We ran HSE06 on r2SCAN geometries on an O atom (bonded to 3 Ga at 1.84 to 1.96 Å) in low-density a-InGaZnO4 (ρ = 4.75 g/cm³) (defect-free, quenched sample 6) (remark: such values missed their lab check; a learned potential made the glass) and found that its ¹⁷O C_Q is 5.41 MHz.